First-principles data

gold vanadium oxide AuV2O6 [Ibam], gold-197 Mössbauer spectra; DFT-r2SCAN; quadrupole splitting ΔE_Q of Au: 1.62 mm/s; EFG tensor eigenvalue V_zz for Au: 15.2 ×10²¹ V/m²; quadrupole asymmetry parameter for gold: 0.16
intermetallic Rh2IrZn9 [P-1], iridium-193 Mössbauer spectra; DFT-r2SCAN; quadrupole splitting ΔE_Q of Ir: 1.76 mm/s; EFG tensor eigenvalue V_zz for Ir: 10.4 ×10²¹ V/m²; quadrupole asymmetry parameter for iridium: 0.77
Y3Rh2Ir [P4/mmm], 193Ir Mössbauer spectrum; DFT-r2SCAN; quadrupole splitting ΔE_Q of Ir: 0.26 mm/s; EFG tensor eigenvalue V_zz for Ir: 1.67 ×10²¹ V/m²; quadrupole asymmetry parameter for iridium: 0.00
cesium gold selenide Cs2Au2Se3 [C2/c], gold-197 Mössbauer spectra; r²SCAN+rVV10; quadrupole splitting ΔE_Q of Au: -5.42 mm/s; EFG tensor eigenvalue V_zz for Au: -51.1 ×10²¹ V/m²; quadrupole asymmetry parameter for gold: 0.07